Computed values

With DFT (r2SCAN), we obtain for the (11$\bar{2}$0) surface plane of V$_{4}$SnC$_{2}$Se (P$\bar{6}$m2) (6.2 Å slab) a specific surface energy of 1.92 J/m2.
Calculations on Sn substituting for Zn in Fe2ZnAl (I4/mmm) (1 in 9) with PET-OMat-S (machine-learned potential) yield a substitution energy of 1.03 eV.
Calculations on the (0 1 0) surface plane of VMo$_{3}$ (Immm) (6.5 Å slab) with hybrid DFT (HSE06) (remark: doubtful: it includes the strain energy of another functional's geometry) yield a specific surface energy of 3.39 J/m2.
With DFT (PBEsol), we obtain for the (0 1 0) surface plane of CoNi$_{3}$Al$_{3}$ (Imm2) (8.8 Å slab) an electronic density of states near the Fermi level (within about 0.2 eV) of 0.837 states/eV per atom, a spin polarization near the Fermi level of -31.03 % and a largest atomic spin magnetic moment of 1.557 Bohr magnetons.